{"compound": "PtAl2", "space_group": "Fm-3m", "system": "Au on Pt's site", "method": "RPBE on r²SCAN geometries", "remark": "not checked against measurements", "defect formation energy of dissolved Au, chemical potentials fixed by bulk Au and bulk Pt [eV]": 1.29}
{"compound": "ditantalum carbide", "space_group": "P3̄m1, no. 164", "system": "point defect Au(C)", "method": "PBEsol on r²SCAN geometries", "remark": "not checked against measurements", "defect formation energy of dissolved Au, carbon chemical potential from diamond, Au from its bulk [eV]": 7.94}
{"compound": "Ti2CN", "space_group": "I41/amd", "system": "Au on Ti's site, an ordered alloy", "method": "DFT (r2SCAN)", "remark": "not checked against measurements", "defect formation energy of dissolved Au, chemical potentials fixed by bulk Au and bulk Ti [eV]": 8.23}
{"compound": "Sb interstitial in a-Ru₄₆W₂₈N₂₆", "system": "relaxed from the largest voids, mean over sites", "method": "DFT (r2SCAN)", "remark": "not checked against measurements; a learned potential made the glass; an estimate, as the glass settled further at some sites", "solution energy referenced to bulk Sb [eV]": 0.87}
{"compound": "Pd interstitial in a-Ru₅₀Ti₅₀", "system": "relaxed from the largest voids, mean over sites", "method": "RPBE on r²SCAN geometries", "remark": "not checked against measurements; a learned potential made the glass", "solution energy referenced to bulk Pd [eV]": -0.22, "solution energy at the transition state of the lowest-barrier hop (bulk Pd reference) [eV]": 0.90}
{"compound": "titanium", "space_group": "P6₃/mmc, no. 194", "system": "point defect La(Ti)", "method": "optB86b-vdW on r²SCAN geometries", "remark": "not checked against measurements", "solution energy of La relative to bulk La [eV]": 1.62}
{"compound": "gold", "space_group": "Fm3̄m, no. 225", "system": "point defect Ni(Au)", "method": "optB86b-vdW on r²SCAN geometries", "remark": "not checked against measurements", "solution energy of Ni relative to bulk Ni [eV]": 0.39}
{"compound": "niobium(III) nitride", "space_group": "P6̄m2, no. 187", "system": "point defect Fe(Nb), rich limits set by the pure elements or spontaneous vacancies, ignoring other compounds", "method": "PBEsol on r²SCAN geometries", "remark": "not checked against measurements", "Fe impurity formation energy in the Nb-rich limit, referenced to bulk Fe [eV]": 2.83, "Fe impurity formation energy in the N-rich limit, referenced to bulk Fe [eV]": 0.17}
{"compound": "tantalum diboride", "space_group": "P6/mmm, no. 191", "system": "V_Ta–C complex, C next to 3 B, host B displaced off the lattice sites, including the vacancy's formation, C taken from diamond, removed Ta referred to the pure element", "method": "PBEsol on rescaled r²SCAN geometries", "remark": "not checked against measurements; the real crystal is probably full of vacancies, unlike this ideal one", "solution energy E_sol excluding zero-point energy [eV]": 5.16}
{"compound": "niobium subnitride", "space_group": "P3̄1m, no. 162", "system": "V_Nb–Cl complex, Cl next to 5 Nb and 4 N, including the vacancy's formation, Cl taken from Cl2 gas, removed Nb referred to the pure element", "method": "RPBE on rescaled r²SCAN geometries", "remark": "not checked against measurements", "solution energy E_sol excluding zero-point energy [eV]": 3.22, "energy of solution corrected for zero-point vibrations using r2SCAN frequencies [eV]": 3.24}
{"compound": "Ni interstitial in a-Hf₂Si₂O₅N₂", "system": "charge -1, Fermi level at mid-gap, mean over cells' lowest sites", "method": "r²SCAN+rVV10 on r²SCAN geometries", "remark": "not checked against measurements; a learned potential made the glass", "solution energy referenced to bulk Ni [eV]": 2.33, "solution energy relative to a free Ni atom [eV]": -2.52}
{"compound": "hafnium(IV) carbide", "space_group": "Fm3̄m, no. 225", "system": "point defect Al(C)", "method": "PBEsol on r²SCAN geometries", "remark": "not checked against measurements", "defect formation energy of dissolved Al, carbon chemical potential from diamond, Al from its bulk [eV]": 4.79}
{"compound": "Be interstitial in a-W₆₄B₂₀N₁₆", "system": "relaxed from the largest voids, mean over sites", "method": "DFT (r2SCAN)", "remark": "not checked against measurements; a learned potential made the glass", "solution energy referenced to bulk Be [eV]": -0.30}
{"compound": "WSi2", "space_group": "I4/mmm", "system": "Nb on W's site, rich limits set by the pure elements or spontaneous vacancies, ignoring other compounds", "method": "DFT (r2SCAN)", "remark": "not checked against measurements; may not be converged with the cell's size", "Nb impurity formation energy in the W-rich limit, referenced to bulk Nb [eV]": -0.48, "Nb impurity formation energy in the Si-rich limit, referenced to bulk Nb [eV]": -1.42}
{"compound": "Ti₂AlC", "space_group": "P6₃/mmc, no. 194", "system": "V_Al–N complex, N next to 2 Al and 2 Ti, including the vacancy's formation, N taken from N2 gas, removed Al referred to the pure element", "method": "RPBE on rescaled r²SCAN geometries", "remark": "not checked against measurements", "solution energy E_sol excluding zero-point energy [eV]": 1.78, "energy of solution corrected for zero-point vibrations using r2SCAN frequencies [eV]": 1.79}
{"compound": "Rh interstitial in a-Si₄O₅N₂", "system": "charge +1, Fermi level at mid-gap, mean over cells' lowest sites", "method": "PBEsol on r²SCAN geometries", "remark": "not checked against measurements; a learned potential made the glass; this method may prefer other sites", "solution energy referenced to bulk Rh [eV]": 3.16, "solution energy relative to a free Rh atom [eV]": -3.51}
{"compound": "tantalum heminitride", "space_group": "P3̄1m, no. 162", "system": "point defect Mg(Ta)", "method": "PBEsol on r²SCAN geometries", "remark": "not checked against measurements", "defect formation energy of dissolved Mg, chemical potentials fixed by bulk Mg and bulk Ta [eV]": 1.17}
{"compound": "iridium monosilicide", "space_group": "Pnma, no. 62", "system": "point defect Al(Ir)", "method": "RPBE on r²SCAN geometries", "remark": "not checked against measurements", "defect formation energy of dissolved Al, chemical potentials fixed by bulk Al and bulk Ir [eV]": 0.34}
{"compound": "an extra Ni atom in amorphous GeSe", "system": "charge +1, Fermi level at mid-gap, mean over cells' lowest sites", "method": "PBEsol on r²SCAN geometries", "remark": "not checked against measurements; a learned potential made the glass; charge or spin leaves the guest in some cells", "solution energy referenced to bulk Ni [eV]": -0.40, "solution energy relative to a free Ni atom [eV]": -5.86}
{"compound": "Al", "space_group": "Fm-3m", "system": "Ru on Al's site", "method": "optB86b-vdW on r²SCAN geometries", "remark": "not checked against measurements", "solution energy of Ru relative to bulk Ru [eV]": -1.47}
{"compound": "Ge interstitial in a-Zr₂Al₂O₇", "system": "charge +3, Fermi level at mid-gap, mean over cells' lowest sites", "method": "DFT (r2SCAN)", "remark": "not checked against measurements; a learned potential made the glass", "solution energy referenced to bulk Ge [eV]": 2.15, "solution energy relative to a free Ge atom [eV]": -1.73}
{"compound": "an extra Ga atom in amorphous La2Si2O7", "system": "charge 0, mean over cells' lowest sites", "method": "HSE06 on r²SCAN geometries", "remark": "not checked against measurements; a learned potential made the glass", "solution energy relative to a free Ga atom [eV]": -0.51}
{"compound": "titanium monosilicide", "space_group": "Pnma, no. 62", "system": "point defect Al(Si), rich limits set by the pure elements or spontaneous vacancies, ignoring other compounds", "method": "DFT (r2SCAN)", "remark": "not checked against measurements", "Al impurity formation energy in the Ti-rich limit, referenced to bulk Al [eV]": -0.73, "Al impurity formation energy in the Si-rich limit, referenced to bulk Al [eV]": 0.88}
{"compound": "Ir interstitial in a-Zr₂Al₂O₇", "system": "charge +2, Fermi level at mid-gap, mean over cells' lowest sites", "method": "PBEsol on r²SCAN geometries", "remark": "not checked against measurements; a learned potential made the glass", "solution energy referenced to bulk Ir [eV]": 3.58, "solution energy relative to a free Ir atom [eV]": -4.80}